O6 Pm2 Se1 (P21/c) / r2SCAN meta-GGA / electronic permittivity by r2SCAN: 3.90
Ag1 Ge1 P3 Si1 (Cc) / r2SCAN meta-GGA / electronic permittivity by r2SCAN: 14.98
Hg2 N1 O4 (P21/c) / r2SCAN meta-GGA / electronic permittivity by r2SCAN: 4.29
sodium thallium oxide (NaTlO2) (R-3m) / r2SCAN meta-GGA / electronic permittivity by r2SCAN: 4.68
Na1 O7 Rb1 Se2 (P-1) / r2SCAN meta-GGA / electronic permittivity by r2SCAN: 2.51
C2H2N6 (P21/c) / r2SCAN meta-GGA / electronic permittivity by r2SCAN: 2.63
Mo4 O48 P8 Ti1 Zr7 (P1) / r2SCAN meta-GGA / electronic permittivity by r2SCAN: 3.17
B1 Hg3 O7 P1 (Pna21) / r2SCAN meta-GGA / electronic permittivity by r2SCAN: 4.06
Cd3 S1 Te2 (Imm2) / r2SCAN meta-GGA / electronic permittivity by r2SCAN: 6.95
baddeleyite-type NbON / r2SCAN meta-GGA / electronic permittivity by r2SCAN: 9.39
zirconium tungsten oxide (ZrWO5) (C2/c) / r2SCAN meta-GGA / electronic permittivity by r2SCAN: 3.38
Ge1 Hg2 Se4 (I-4) / r2SCAN meta-GGA / electronic permittivity by r2SCAN: 9.42